P63/mmc Cd(0001) on F-43m YPtSb(110)
functional: r2SCAN+rVV10
remark: this method failed a lab check: work of separation
work of separation: 1.24 J m⁻²

YGe on ZnO(10-10)
functional: DFT (r2SCAN)
γ_int: -2.52 J m⁻²

a-ZrO2 with an AlW overlayer
functional: DFT (r2SCAN)
remark: a learned potential made the glass; this method failed a lab check: effective work function on HfO₂
EWF: 3.631 eV

amorphous Ti0.6Ca0.4O1.6 on monolayer MoS2
functional: r2SCAN with hybrid band edges
remark: a learned potential made the glass; this method failed its lab check
conduction band discontinuity (Ti0.6Ca0.4O1.6 minus MoS2): 2.148 eV
valence band discontinuity (barrier for holes from MoS2 into Ti0.6Ca0.4O1.6): 1.252 eV

2D heterostructure WSi2N4/In2Se3-tet
functional: HSE06 with r2SCAN's spin-orbit shift
calculated Eg(In2Se3-tet): 1.504 eV
calculated Eg(WSi2N4): 2.730 eV

P4/nmm ThOSe(001) on P42/ncm AuBr(001)
functional: r2SCAN+rVV10 with HSE06 band edges
hole barrier from ThOSe into AuBr: 0.39 eV
electron barrier from AuBr into ThOSe: -0.80 eV

β-(Al0.75Ga0.25)2O3/β-Ga2O3, strained to β-Al1.5In0.25Ga0.25O3 (010)
functional: a dielectric-dependent hybrid with spin–orbit coupling
electron barrier from β-(Al0.75Ga0.25)2O3 into β-Ga2O3: -1.525 eV
calculated Eg(β-(Al0.75Ga0.25)2O3): 6.879 eV
calculated Eg(β-Ga2O3): 5.195 eV

NbTe2/Si(100) stack
functional: DFT (r2SCAN)
γ_int: 0.96 J m⁻²

CrN(100) (Fm-3m) covered by PrMg(110) (Pm-3m)
functional: r2SCAN+rVV10
shortest film–substrate distance: 2.18 angstrom
interface dipole: -0.51 eV

R-3c AlF3(01-12) on Im-3m W(100)
functional: r2SCAN+rVV10
remark: this method missed its lab check
clamped-ion relative permittivity of the film in the thickness direction: 1.98

Si3Ge(112) (P-4m2) [diamond structure (110)] covered by CuGaSe2(110) (I-42d)
functional: r2SCAN+rVV10
work of separation: 1.93 J m⁻²
shortest cross-interface distance d_min: 2.24 angstrom
interface dipole: -0.21 eV

OsSb2(110) (Pnnm)/MoTe2(0001) (P63/mmc)
functional: r2SCAN+rVV10 with HSE06 band edges
hole barrier from OsSb2 into MoTe2: -0.16 eV
electron barrier from MoTe2 into OsSb2: -0.48 eV

AuPb3/ZnO(0001) stack
functional: DFT (r2SCAN)
γ_int: 0.82 J m⁻²

amorphous Al0.5Si0.5O1.07N0.46 on 4H-SiC
functional: dielectric-dependent PBE0
remark: a learned potential made the glass
calculated insulator band gap: 6.415 eV

In/O-terminated diamond(111) stack
functional: DFT (r2SCAN)
γ_int: -2.44 J m⁻²

V3Sb on O-terminated diamond(111)
functional: DFT (r2SCAN)
γ_int: -4.44 J m⁻²